{"compound": "InS", "space_group": "R3m", "system": "at a pressure of 1.5 GPa", "method": "PBE+D3(BJ)", "calculated smallest direct gap [eV]": 0.784, "lab value": "InS (β, orthorhombic) at ambient pressure: smallest direct gap = 2.58 eV"}